1. tetragonal LaCrAsO(100) surface [P4/nmm], terminated by LaCrAsO over LaCrAsO: DFT-r2SCAN work function φ 3.5 eV
2. half-Heusler NiZnSb(100) surface, terminated by half a plane of Ni over ZnSb: DFT-r2SCAN work function φ 4.3 eV
3. monoclinic Ba$_4$InIr$_3$O$_{12}$(20$\bar{1}$) surface [C2/m], terminated by Ba over O: DFT-r2SCAN work function φ 3.3 eV
4. hexagonal DyAgPb(10$\bar{1}$2) surface [P6$_3$mc], terminated by half a plane of Ag over Pb: DFT-r2SCAN work function φ 3.6 eV
5. hcp titanium(10$\bar{1}$0) surface, terminated by Ti over Ti: DFT-r2SCAN work function φ 3.9 eV [measured: Ti (hcp, P63/mmc): work function 4.33 eV]
6. Ti3NbN4 [Pm-3m], (210) surface, ending in Ti2N2 over TiNbN2: DFT-r2SCAN work function φ 3.0 eV
7. orthorhombic W$_2$MoCoB$_3$(130) surface [Cmcm], terminated by 2 B over W$_2$B: DFT-r2SCAN work function φ 4.8 eV
8. orthorhombic Sr$_6$Pt(CN$_2$)$_2$N$_3$(110) surface [P2$_1$2$_1$2], terminated by Sr over N, Sr, N and N: DFT-r2SCAN work function φ 2.1 eV
9. YRu2Si2 [I4/mmm], (001) surface, ending in Si over 2 Ru: DFT-r2SCAN work function φ 5.0 eV
10. tetragonal Mg$_2$Rh(103) surface [I4/mmm], terminated by Mg over Rh: DFT-r2SCAN work function φ 3.7 eV
11. monoclinic TiV$_3$O$_8$(010) surface [Cm], terminated by TiV$_3$O$_8$ over TiV$_3$O$_8$: DFT-r2SCAN work function φ 4.9 eV
12. NiPdSi [P-62m], (0001) surface, ending in Ni3Si2 over Pd3Si: DFT-r2SCAN work function φ 4.8 eV
13. VPt8 [I4/mmm], (301) surface, ending in VPt8 over VPt8: DFT-r2SCAN work function φ 5.5 eV
14. monoclinic Nb$_2$VC$_2$(20$\bar{1}$) surface [C2/m], terminated by Nb over NbC$_2$: DFT-r2SCAN work function φ 3.9 eV
15. rhombohedral Zr$_5$Ga$_2$C$_3$(01$\bar{1}$2) surface [R$\bar{3}$m], terminated by Ga over Zr, Zr, C and ZrC: DFT-r2SCAN work function φ 3.4 eV
16. tetragonal MnCo$_4$Al$_5$(101) surface [P4/mmm], terminated by CoAl over CoAl and MnAl: DFT-r2SCAN work function φ 4.1 eV
17. L12 ScPt$_3$(111) surface [Pm$\bar{3}$m], terminated by ScPt$_3$ over ScPt$_3$: DFT-r2SCAN work function φ 4.8 eV
18. hexagonal GdNiZn(11$\bar{2}$1) surface [P$\bar{6}$2m], terminated by 2 Ni over 2 Gd: DFT-r2SCAN work function φ 3.2 eV
19. orthorhombic Sc$_3$IrO(001) surface [Cmcm], terminated by half a plane of O over Sc: DFT-r2SCAN work function φ 3.2 eV
20. trigonal Li$_9$Al$_4$Sn$_5$(10$\bar{1}$1) surface [P$\bar{3}$m1], terminated by Li over Li and LiSn: DFT-r2SCAN work function φ 3.5 eV
21. DyRh₃B₂ (11-21) [P6/mmm], DyRh₂B₂ termination above Rh: DFT-r2SCAN work function φ 4.3 eV
22. cubic Sc$_6$Ru$_7$Al$_{16}$(100) surface [Fm$\bar{3}$m], terminated by 4 Al over Sc$_4$Ru$_3$: DFT-r2SCAN work function φ 4.0 eV
23. tetragonal SnMoO$_4$(110) surface [I4$_1$md], terminated by half a plane of O over half a plane of O and SnMo: DFT-r2SCAN work function φ 5.3 eV
24. tetragonal Ba$_2$PdGa$_{10}$(101) surface [I4/mmm], terminated by Ga over Ga, Ga, Ga and Ba: DFT-r2SCAN work function φ 3.8 eV